Simulation summary

With r²SCAN+SOC, we obtain for conduction electrons in SnHgCuAgTe₄ [I-4, tetragonal] (remark: The undoped crystal's own electrons and holes change the coefficient by 10 μV/K or more up to 10¹⁹ per cm³ at 300 K, up to 10²⁰ at 600 K and up to 10²⁰ at 900 K, and the second set's often at heavier doping and lower temperature too. Those values hang on the overlap, and on giving electrons and holes the same relaxation time. r2SCAN can close a real gap. HSE06 gives these bands a gap of 0.11 eV) a thermoelectric power at 900 K and a carrier density of 1e+18 cm⁻³ of -33 μV K⁻¹, a thermoelectric power at 900 K and a carrier density of 1e+19 cm⁻³ of -38 μV K⁻¹, a thermoelectric power at 900 K and a carrier density of 1e+20 cm⁻³ of -74 μV K⁻¹ and a thermoelectric power at 900 K and a carrier density of 1e+21 cm⁻³ of -46 μV K⁻¹. Calculations on electrons in GaAlP2 [I-42d] with HSE06+SOC yield a thermoelectric power at 900 K and a carrier density of 1e+18 cm⁻³ of -635 μV K⁻¹, a thermoelectric power at 900 K and a carrier density of 1e+19 cm⁻³ of -438 μV K⁻¹, a thermoelectric power at 900 K and a carrier density of 1e+20 cm⁻³ of -247 μV K⁻¹ and a thermoelectric power at 900 K and a carrier density of 1e+21 cm⁻³ of -100 μV K⁻¹. With r²SCAN+SOC, we obtain for p-type transport in MgSnF₄ (magnesium tin fluoride) [P-1, triclinic] a thermoelectric power at 900 K and a carrier density of 1e+18 cm⁻³ of 733 μV K⁻¹, a thermoelectric power at 900 K and a carrier density of 1e+19 cm⁻³ of 534 μV K⁻¹, a thermoelectric power at 900 K and a carrier density of 1e+20 cm⁻³ of 336 μV K⁻¹ and a thermoelectric power at 900 K and a carrier density of 1e+21 cm⁻³ of 143 μV K⁻¹. With HSE06+SOC, we obtain for p-type transport in iridarsenite (IrAs₂) a thermoelectric power at 900 K and a carrier density of 1e+18 cm⁻³ of 718 μV K⁻¹, a thermoelectric power at 900 K and a carrier density of 1e+19 cm⁻³ of 524 μV K⁻¹, a thermoelectric power at 900 K and a carrier density of 1e+20 cm⁻³ of 330 μV K⁻¹ and a thermoelectric power at 900 K and a carrier density of 1e+21 cm⁻³ of 154 μV K⁻¹. With HSE06+SOC, we obtain for holes in FeSi4P4 [P1] a thermoelectric power at 900 K and a carrier density of 1e+18 cm⁻³ of 723 μV K⁻¹, a thermoelectric power at 900 K and a carrier density of 1e+19 cm⁻³ of 526 μV K⁻¹, a thermoelectric power at 900 K and a carrier density of 1e+20 cm⁻³ of 334 μV K⁻¹ and a thermoelectric power at 900 K and a carrier density of 1e+21 cm⁻³ of 178 μV K⁻¹. Calculations on p-type transport in Zn₃SeS₂ [Cc, monoclinic] with r²SCAN+SOC yield a thermoelectric power at 900 K and a carrier density of 1e+18 cm⁻³ of 719 μV K⁻¹, a thermoelectric power at 900 K and a carrier density of 1e+19 cm⁻³ of 522 μV K⁻¹, a thermoelectric power at 900 K and a carrier density of 1e+20 cm⁻³ of 327 μV K⁻¹ and a thermoelectric power at 900 K and a carrier density of 1e+21 cm⁻³ of 153 μV K⁻¹. Calculations on p-type transport in L12 Pt₃Ti with r²SCAN+SOC (remark: The undoped crystal's own electrons and holes change the coefficient by 10 μV/K or more up to 10²¹ per cm³ at 300 K, up to 10²¹ at 600 K and up to 10²¹ at 900 K, and the second set's often at heavier doping and lower temperature too. Those values, of which some even have their sign reversed, hang on the overlap, and on giving electrons and holes the same relaxation time. HSE06 gives these bands no gap) yield a thermoelectric power at 900 K and a carrier density of 1e+18 cm⁻³ of -20 μV K⁻¹, a thermoelectric power at 900 K and a carrier density of 1e+19 cm⁻³ of -20 μV K⁻¹, a thermoelectric power at 900 K and a carrier density of 1e+20 cm⁻³ of -18 μV K⁻¹ and a thermoelectric power at 900 K and a carrier density of 1e+21 cm⁻³ of 1 μV K⁻¹. With HSE06+SOC, we obtain for electrons in LaSF [P4/nmm] a thermoelectric power at 900 K and a carrier density of 1e+18 cm⁻³ of -538 μV K⁻¹, a thermoelectric power at 900 K and a carrier density of 1e+19 cm⁻³ of -341 μV K⁻¹ and a thermoelectric power at 900 K and a carrier density of 1e+20 cm⁻³ of -158 μV K⁻¹. With HSE06+SOC, we obtain for p-type transport in AgLaOTe [P4/nmm, tetragonal] a thermoelectric power at 900 K and a carrier density of 1e+18 cm⁻³ of 598 μV K⁻¹, a thermoelectric power at 900 K and a carrier density of 1e+19 cm⁻³ of 402 μV K⁻¹, a thermoelectric power at 900 K and a carrier density of 1e+20 cm⁻³ of 221 μV K⁻¹ and a thermoelectric power at 900 K and a carrier density of 1e+21 cm⁻³ of 95 μV K⁻¹. Calculations on conduction electrons in Ge₄SiS₆ [Cc, monoclinic] with r²SCAN+SOC yield a thermoelectric power at 900 K and a carrier density of 1e+18 cm⁻³ of -707 μV K⁻¹, a thermoelectric power at 900 K and a carrier density of 1e+19 cm⁻³ of -509 μV K⁻¹, a thermoelectric power at 900 K and a carrier density of 1e+20 cm⁻³ of -312 μV K⁻¹ and a thermoelectric power at 900 K and a carrier density of 1e+21 cm⁻³ of -124 μV K⁻¹. Calculations on p-type transport in CsMnO₄ (cesium manganese oxide) [Pnma, orthorhombic] with r²SCAN+SOC (remark: The holes are so heavy that they may hop rather than move in bands, which the calculation assumes) yield a thermoelectric power at 900 K and a carrier density of 1e+18 cm⁻³ of 906 μV K⁻¹, a thermoelectric power at 900 K and a carrier density of 1e+19 cm⁻³ of 707 μV K⁻¹, a thermoelectric power at 900 K and a carrier density of 1e+20 cm⁻³ of 509 μV K⁻¹ and a thermoelectric power at 900 K and a carrier density of 1e+21 cm⁻³ of 310 μV K⁻¹. With r²SCAN+SOC, we obtain for p-type transport in Sr₃WO₆ (strontium tungsten oxide) [P2₁/c, monoclinic] (remark: The holes are so heavy that they may hop rather than move in bands, which the calculation assumes) a thermoelectric power at 900 K and a carrier density of 1e+18 cm⁻³ of 843 μV K⁻¹, a thermoelectric power at 900 K and a carrier density of 1e+19 cm⁻³ of 645 μV K⁻¹, a thermoelectric power at 900 K and a carrier density of 1e+20 cm⁻³ of 446 μV K⁻¹ and a thermoelectric power at 900 K and a carrier density of 1e+21 cm⁻³ of 247 μV K⁻¹. With r²SCAN+SOC, we obtain for electrons in Ba2GaTaO6 [Fm-3m] a thermoelectric power at 900 K and a carrier density of 1e+18 cm⁻³ of -813 μV K⁻¹, a thermoelectric power at 900 K and a carrier density of 1e+19 cm⁻³ of -615 μV K⁻¹, a thermoelectric power at 900 K and a carrier density of 1e+20 cm⁻³ of -417 μV K⁻¹ and a thermoelectric power at 900 K and a carrier density of 1e+21 cm⁻³ of -224 μV K⁻¹. Calculations on electrons in BaTeO4 [P21/c] with r²SCAN+SOC yield a thermoelectric power at 900 K and a carrier density of 1e+18 cm⁻³ of -570 μV K⁻¹, a thermoelectric power at 900 K and a carrier density of 1e+19 cm⁻³ of -373 μV K⁻¹, a thermoelectric power at 900 K and a carrier density of 1e+20 cm⁻³ of -185 μV K⁻¹ and a thermoelectric power at 900 K and a carrier density of 1e+21 cm⁻³ of -54 μV K⁻¹. Calculations on holes in LiAsSe2 [Cc] with HSE06+SOC yield a thermoelectric power at 900 K and a carrier density of 1e+18 cm⁻³ of 680 μV K⁻¹, a thermoelectric power at 900 K and a carrier density of 1e+19 cm⁻³ of 525 μV K⁻¹, a thermoelectric power at 900 K and a carrier density of 1e+20 cm⁻³ of 329 μV K⁻¹ and a thermoelectric power at 900 K and a carrier density of 1e+21 cm⁻³ of 148 μV K⁻¹. Calculations on conduction electrons in Ba₃Y₄O₉ (barium yttrium oxide) [R32, rhombohedral] with HSE06+SOC yield a thermoelectric power at 900 K and a carrier density of 1e+18 cm⁻³ of -687 μV K⁻¹, a thermoelectric power at 900 K and a carrier density of 1e+19 cm⁻³ of -490 μV K⁻¹, a thermoelectric power at 900 K and a carrier density of 1e+20 cm⁻³ of -298 μV K⁻¹ and a thermoelectric power at 900 K and a carrier density of 1e+21 cm⁻³ of -129 μV K⁻¹. Calculations on p-type transport in HfCuGe (hafnium copper germanide) [I4/mmm, tetragonal] with r²SCAN+SOC (remark: The undoped crystal's own electrons and holes change the coefficient by 10 μV/K or more up to 10²¹ per cm³ at 300 K, up to 10²¹ at 600 K and up to 10²¹ at 900 K, and the second set's often at heavier doping and lower temperature too. Those values hang on the overlap, and on giving electrons and holes the same relaxation time. HSE06 gives these bands no gap) yield a thermoelectric power at 900 K and a carrier density of 1e+18 cm⁻³ of 1 μV K⁻¹, a thermoelectric power at 900 K and a carrier density of 1e+19 cm⁻³ of 1 μV K⁻¹, a thermoelectric power at 900 K and a carrier density of 1e+20 cm⁻³ of 1 μV K⁻¹ and a thermoelectric power at 900 K and a carrier density of 1e+21 cm⁻³ of 2 μV K⁻¹. With r²SCAN+SOC, we obtain for holes in Hf3PN6 [Cmc21] (remark: The undoped crystal's own electrons and holes change the coefficient by 10 μV/K or more up to 10²¹ per cm³ at 300 K, up to 10²¹ at 600 K and up to 10²¹ at 900 K, and the second set's often at heavier doping and lower temperature too. Those values, of which some even have their sign reversed, hang on the overlap, and on giving electrons and holes the same relaxation time. r2SCAN can close a real gap. HSE06 gives these bands no gap) a thermoelectric power at 900 K and a carrier density of 1e+18 cm⁻³ of -3 μV K⁻¹, a thermoelectric power at 900 K and a carrier density of 1e+19 cm⁻³ of -3 μV K⁻¹, a thermoelectric power at 900 K and a carrier density of 1e+20 cm⁻³ of -4 μV K⁻¹ and a thermoelectric power at 900 K and a carrier density of 1e+21 cm⁻³ of -8 μV K⁻¹. With r²SCAN+SOC, we obtain for conduction electrons in Tl₂TiF₆ (thallium titanium fluoride) [P-3m1, trigonal] (remark: The electrons are so heavy that they may hop rather than move in bands, which the calculation assumes) a thermoelectric power at 900 K and a carrier density of 1e+18 cm⁻³ of -905 μV K⁻¹, a thermoelectric power at 900 K and a carrier density of 1e+19 cm⁻³ of -706 μV K⁻¹, a thermoelectric power at 900 K and a carrier density of 1e+20 cm⁻³ of -508 μV K⁻¹ and a thermoelectric power at 900 K and a carrier density of 1e+21 cm⁻³ of -308 μV K⁻¹. With r²SCAN+SOC, we obtain for conduction electrons in BaAgAlF₆ (barium silver aluminum fluoride) [P312, trigonal] a thermoelectric power at 900 K and a carrier density of 1e+18 cm⁻³ of -576 μV K⁻¹, a thermoelectric power at 900 K and a carrier density of 1e+19 cm⁻³ of -379 μV K⁻¹ and a thermoelectric power at 900 K and a carrier density of 1e+20 cm⁻³ of -191 μV K⁻¹. With r²SCAN+SOC, we obtain for conduction electrons in Be₂BO₃F [R-3c, rhombohedral] a thermoelectric power at 900 K and a carrier density of 1e+18 cm⁻³ of -575 μV K⁻¹, a thermoelectric power at 900 K and a carrier density of 1e+19 cm⁻³ of -377 μV K⁻¹ and a thermoelectric power at 900 K and a carrier density of 1e+20 cm⁻³ of -189 μV K⁻¹. Calculations on conduction electrons in Zr₂La₂O₅Se₂ [I4/mmm, tetragonal] with r²SCAN+SOC yield a thermoelectric power at 900 K and a carrier density of 1e+18 cm⁻³ of -686 μV K⁻¹, a thermoelectric power at 900 K and a carrier density of 1e+19 cm⁻³ of -488 μV K⁻¹, a thermoelectric power at 900 K and a carrier density of 1e+20 cm⁻³ of -290 μV K⁻¹ and a thermoelectric power at 900 K and a carrier density of 1e+21 cm⁻³ of -99 μV K⁻¹. Calculations on p-type transport in Se₂S [P2₁, monoclinic] with HSE06+SOC yield a thermoelectric power at 900 K and a carrier density of 1e+18 cm⁻³ of 677 μV K⁻¹, a thermoelectric power at 900 K and a carrier density of 1e+19 cm⁻³ of 479 μV K⁻¹, a thermoelectric power at 900 K and a carrier density of 1e+20 cm⁻³ of 289 μV K⁻¹ and a thermoelectric power at 900 K and a carrier density of 1e+21 cm⁻³ of 139 μV K⁻¹. With HSE06+SOC, we obtain for p-type transport in Mg₂TeSe [P3m1, trigonal] a thermoelectric power at 900 K and a carrier density of 1e+18 cm⁻³ of 618 μV K⁻¹, a thermoelectric power at 900 K and a carrier density of 1e+19 cm⁻³ of 420 μV K⁻¹, a thermoelectric power at 900 K and a carrier density of 1e+20 cm⁻³ of 227 μV K⁻¹ and a thermoelectric power at 900 K and a carrier density of 1e+21 cm⁻³ of 85 μV K⁻¹.